Simulation summary

DFT-r2SCAN run on S-doped Σ9 (114)[1-10] symmetric tilt grain boundary in fcc Ir, solute concentration per unit boundary area: 0.8 nm⁻² (remark: this method missed its lab check; a lower structure may exist) finished: segregation energy from its most stable site in bulk Ir (negative if bound) (most stable site) = -1.72 eV